Computed values

With WC, we obtain for tetragonal NaLiCuPS4 in I-4, tetragonal (remark: doubtful: it relaxed to a cell whose proportions differ from the given one's by over 8%) a mean electron mass of 1.11 m_e.